Simulation summary

Calculations on a C atom (bonded to 3 H and C; one of 3 alike) of intact adsorbed AlEt3 on Si(100)-(2×1):H,NH$_{2}$ with one of each on every dimer and all NH$_{2}$ along the same edge of the row (coverage 0.85 per nm²) with r2SCAN ΔSCF on r2SCAN+rVV10 geometries (remark: its lab check passed, but had no case like this) yield a C 1s core-level binding energy (CLBE, from the surface's pre-adsorption vacuum level, aligned to one measured peak) of 288.53 eV.

With PBEsol ΔSCF on r2SCAN+rVV10 geometries, we obtain for a C atom (in C10H10Ni; bonded to H, 2 C and Ni; one of 8 alike) of reacted NiCp2 (turned into C11H13Ni (with CH3 from the slab, on Si)) on α-cristobalite SiO2(101) with 2.4 OSiMe3 and 2.4 OH per nm² (coverage 0.61 per nm²) (remark: its lab check passed, but had no case like this; one of several forms of this termination; other products may be lower) a C 1s core-level binding energy (CLBE, from the surface's pre-adsorption vacuum level, aligned to one measured peak) of 288.96 eV.